Calculated properties

We ran HSE06 on a-ZrO₂/a-Al₂O₃ interface with a nearby oxygen vacancy (with the Fermi level at the a-ZrO₂ VBM and O₂ molecules as reference state, 4.2 Å into a-Al₂O₃ from interface 2, 3 aluminum neighbors) (remark: one site in one model; includes a wider rearrangement of the stack; a lower structure may be missing; not checked against measurements) and found that its formation energy (charge +2) is -2.43 eV.
We ran PBE0-D3(BJ) on gaseous SeH and found that its dipole moment is 0.48 D, its HOMO energy is -6.99 eV, its computed HOMO-LUMO gap is 2.60 eV, its zero-point energy is 14.5 kJ/mol, its standard entropy at 298 K is 205 J/(mol K) and its harmonic wavenumber of the strongest infrared band is 2429 cm-1.